DFT results

r²SCAN run on monoclinic Pt5Ge2(100) surface (C2/c, monoclinic) (remark: on (100), next to Pt) finished: dissociation barrier of adsorbed CH4 (r2SCAN) = 1.21 eV, activation barrier Ea for dissociative adsorption of CH4(g) calculated with the r2SCAN functional = 1.132 eV, r²SCAN co-adsorption energy of adjacent CH4 fragments = 0.77 eV, transition-state energy ETS for dissociative adsorption of CH4 (r²SCAN) = 1.13 eV
r²SCAN run on orthorhombic ordered CdTe0.75Se0.25(010) surface (Pmm2, orthorhombic) (remark: on (010), C next to Cd, H to Te) finished: dissociation barrier of adsorbed CH4 (r2SCAN) = 2.04 eV, activation barrier Ea for dissociative adsorption of CH4(g) calculated with the r2SCAN functional = 1.925 eV, r²SCAN co-adsorption energy of adjacent CH4 fragments = 1.36 eV, transition-state energy ETS for dissociative adsorption of CH4 (r²SCAN) = 1.92 eV
r²SCAN run on Sc2Ni3Ge4 (Cmce), (101) surface (remark: on (101), C next to Sc, H to Ni and Sc) finished: dissociation barrier of adsorbed CH4 (r2SCAN) = 1.15 eV, activation barrier Ea for dissociative adsorption of CH4(g) calculated with the r2SCAN functional = 0.91 eV, r²SCAN co-adsorption energy of adjacent CH4 fragments = 0.37 eV, transition-state energy ETS for dissociative adsorption of CH4 (r²SCAN) = 0.91 eV
r²SCAN run on SrCu4Al2 (I4/mcm), (310) surface (remark: on (310), C next to Sr, H to Al and Sr) finished: dissociation barrier of adsorbed CH4 (r2SCAN) = 1.05 eV, activation barrier Ea for dissociative adsorption of CH4(g) calculated with the r2SCAN functional = 0.867 eV, transition-state energy ETS for dissociative adsorption of CH4 (r²SCAN) = 0.87 eV
r²SCAN run on SrNb4O6 (P4/mmm), (001) surface (remark: on the NbO2 side of (001), C next to Nb, H to O) finished: dissociation barrier of adsorbed CH4 (r2SCAN) = 1.77 eV, activation barrier Ea for dissociative adsorption of CH4(g) calculated with the r2SCAN functional = 1.58 eV, r²SCAN co-adsorption energy of adjacent CH4 fragments = 1.47 eV, transition-state energy ETS for dissociative adsorption of CH4 (r²SCAN) = 1.58 eV
r²SCAN run on Sc2NiSi3 (Fmmm), (111) surface (remark: on (111), C next to Sc, H to Ni and Sc) finished: dissociation barrier of adsorbed CH4 (r2SCAN) = 1.22 eV, activation barrier Ea for dissociative adsorption of CH4(g) calculated with the r2SCAN functional = 1.058 eV, r²SCAN co-adsorption energy of adjacent CH4 fragments = 0.62 eV, transition-state energy ETS for dissociative adsorption of CH4 (r²SCAN) = 1.06 eV
r²SCAN run on Cd2TeSe (P-4m2), (112) surface (remark: on (112), C next to Cd, H to Cd and Se) finished: dissociation barrier of adsorbed CH4 (r2SCAN) = 2.20 eV, activation barrier Ea for dissociative adsorption of CH4(g) calculated with the r2SCAN functional = 2.096 eV, transition-state energy ETS for dissociative adsorption of CH4 (r²SCAN) = 2.10 eV
r²SCAN run on cubic Sr2Ir2O7(111) surface (Fd-3m, cubic) (remark: on the second side of (111), nearest to O) finished: dissociation barrier of adsorbed CH4 (r2SCAN) = 0.06 eV, transition-state energy ETS for dissociative adsorption of CH4 (r²SCAN) = -0.20 eV